Calculations on the +1.5% strained H2N-Si-O-Si(NH)-H surface dimer with r²SCAN ΔSCF with a full core hole yield an O 1s core-level shift of -0.58 eV, a Si 2p binding energy shift of the left atom of 1.40 eV and a Si 2p CLS (right atom) of 1.52 eV.
Calculations on HfSnO4 in Pmn21 with r²SCAN+rVV10 yield a V/N of 12.2 Å3/atom.